Simulation summary

isolated Zn⁰–Se⁰ atom pair, lowest-energy electronic solution found, interaction potential in units of the bare nucleus–nucleus Coulomb energy
functional: scalar-relativistic r2SCAN
remark: not checked against measurements
φ(r = 0.6 Å): 0.0367
φ(r = 0.7 Å): 0.0251
φ(r = 0.8 Å): 0.0162
φ(r = 0.9 Å): 0.0105
φ(r = 1 Å): 0.00694
φ(r = 1.1 Å): 0.00469

an isolated pair of neutral Sr and Xe atoms, lowest electronic state found, the interaction energy over the bare nuclei's repulsion
functional: scalar-relativistic r2SCAN
remark: not checked against measurements
φ(r = 0.8 Å): 0.0169
φ(r = 0.9 Å): 0.0122
φ(r = 1 Å): 0.00921
φ(r = 1.1 Å): 0.00709
φ(r = 1.2 Å): 0.00549
φ(r = 1.3 Å): 0.00427